tetragonal CaMg30HfO32 (space group P4/mmm, No. 123)
functional: DFT (r2SCAN)
net magnetization: 0.00 μ_B/atom

orthorhombic Ce(HSeO3)(SeO3) (space group Pca21, No. 29)
functional: r2SCAN+rVV10
net magnetization: 0.05 μ_B/atom

Th4Fe13Sn5 (space group P4/mbm)
functional: DFT (r2SCAN)
net magnetization: 1.52 μ_B/atom

monoclinic V(C4O4)F·2H2O (space group P21/c, No. 14)
functional: r2SCAN+U+rVV10
net magnetization: 0.00 μ_B/atom

monoclinic K2Cu2PaTe4 (space group C2/m, No. 12)
functional: r2SCAN+rVV10
net magnetization: 0.00 μ_B/atom

orthorhombic Y4ScAg3 (space group Pmmm, No. 47)
functional: DFT (r2SCAN)
net magnetization: 0.05 μ_B/atom

orthorhombic CsCdPuCl6 (space group Imma, No. 74)
functional: r2SCAN+U
net magnetization: 0.56 μ_B/atom

rhombohedral Eu3ThAl8 (space group R3m, No. 160)
functional: DFT (r2SCAN)
net magnetization: 0.62 μ_B/atom

monoclinic Rb2UPuS4 (space group P2/m, No. 10)
functional: r2SCAN+rVV10
net magnetization: 1.00 μ_B/atom

monoclinic ScUCl6 (space group C2/m, No. 12)
functional: r2SCAN+rVV10
net magnetization: 0.00 μ_B/atom

Cs2Pa3IrO12 (space group C2/m)
functional: DFT (r2SCAN)
net magnetization: 0.00 μ_B/atom

K2ScPaTe4 (space group P2/m)
functional: r2SCAN+rVV10
net magnetization: 0.00 μ_B/atom

Ba2ZnUSe5 (space group Cmc21)
functional: r2SCAN+rVV10
net magnetization: 0.00 μ_B/atom

monoclinic Pd8Pt2Ag (space group C2/m, No. 12)
functional: DFT (r2SCAN)
net magnetization: 0.29 μ_B/atom

monoclinic AgNi(SO4)2 (space group C2/m, No. 12)
functional: r2SCAN+U
net magnetization: 0.00 μ_B/atom

triclinic MnPS4 (space group P-1, No. 2)
functional: r2SCAN+rVV10
net magnetization: 0.00 μ_B/atom

TaV2Se2S4 (space group P3m1)
functional: r2SCAN+rVV10
net magnetization: 0.09 μ_B/atom

triclinic La5Gd3O12 (space group P1, No. 1)
functional: DFT (r2SCAN)
net magnetization: 0.35 μ_B/atom

hexagonal Mo2FeNi3 (space group P63/mmc, No. 194)
functional: DFT (r2SCAN)
net magnetization: 0.96 μ_B/atom

monoclinic Ce2Ac3UN6 (space group C2/m, No. 12)
functional: DFT (r2SCAN)
net magnetization: 0.00 μ_B/atom

tetragonal NbCo2Rh (space group P4/mmm, No. 123)
functional: DFT (r2SCAN)
net magnetization: 0.45 μ_B/atom

tetragonal Ti10AlSb5 (space group I422, No. 97)
functional: DFT (r2SCAN)
net magnetization: 0.06 μ_B/atom

rhombohedral Nb3Cr2Mn7 (space group R-3m, No. 166)
functional: DFT (r2SCAN)
net magnetization: 0.71 μ_B/atom

triclinic (NH4)2Cu2P6O18·8H2O (space group P-1, No. 2)
functional: r2SCAN+U+rVV10
net magnetization: 0.02 μ_B/atom